Simulation summary

| Crystal | Space group | System | observed | Method | Remark | Result |
|---|---|---|---|---|---|---|
| orthorhombic potassium lithium tantalum oxide (KLiTa2O6) | Pmm2, orthorhombic | - | - | SevenNet-0+D3(BJ) (machine-learned potential) | - | heat of formation -2.73 eV/atom |
| rhombohedral GeZrO4 | R-3m, rhombohedral | - | - | r2SCAN | - | electron effective mass m* 0.49 m0 |
| W2TaReS8 | P-6m2 | - | - | r2SCAN+D3(BJ) | - | atomic volume 18.3 Å³/atom |
| hexagonal ordered Ta0.5Nb0.5C | P-6m2, hexagonal | - | - | PET-OMat-S (machine-learned potential) | - | heat of formation -0.19 eV/atom |
| monoclinic Sc2GeSiO7 | Cm, monoclinic | +1.5% [010]/[001] shear strain | - | PBE | doubtful | harmonic mean of the directional hole effective masses 3.024 m0 |
| ScGeBiSe4 | - | nanosheet | - | GLLB-SC | - | harmonic mean of the directional hole effective masses 0.495 m0 |
| CsCl-type RuSc | - | -1.2% [001] uniaxial strain | - | WC | - | density of states within about 0.2 eV of the Fermi energy 0.962 states/eV per atom; ⟨v_F⟩ 4.976 10⁵ m/s |
| rhombohedral titanium tin sulfide (TiSn3S8) | R-3m, rhombohedral | - | - | PBE | - | softest optical mode frequency at q = 0 (negative if unstable) -64.07 cm^-1 |
| tetragonal strontium titanium bismuth oxide (Sr2TiBiO6) | P4/mmm, tetragonal | - | - | PBEsol | doubtful | density of states within about 0.2 eV of the Fermi energy 0.082 states/eV per atom |
| moissanite-6H (silicon carbide) | - | P63mc (form 2) before relaxation | shear modulus = 195 GPa (α (mainly 6H), ceramic, hot-pressed, Al-based sintering aid, ultrasonic wave speeds), Young's modulus = 410 GPa (α (mainly 6H), ceramic, 99.3% dense, sintered with 3700 ppm B, minor graphite), Poisson's ratio = 0.16 (α (mainly 6H), ceramic, pressureless sintered with B, residual graphite, density 3.163 g/cm3, ultrasonic wave speeds), Knoop hardness = 2480 kgf/mm² (6H) | rev-vdW-DF2 | - | Voigt–Reuss–Hill shear modulus 187.5 GPa; aggregate Young's modulus Y (VRH) 435.8 GPa; total energy with respect to the P-6m2 structure -530.9 meV atom⁻¹; polycrystalline Poisson's ratio ν (Hill average) 0.162; Vickers hardness H_V from an empirical formula 28.31 GPa |
| monoclinic manganese cobalt arsenide (MnCoAs4) | P2/m, monoclinic | biaxial ε_∥ = -2%, (001) plane | - | PBEsol | - | maximum distance from As to its first-shell neighbors 2.491 Å; out-of-plane strain normal to (001) 0.770 % |
| HfSe2 (hafnium diselenide) | - | nanosheet | - | PBEsol | doubtful | calculated energy band gap 0.43 eV |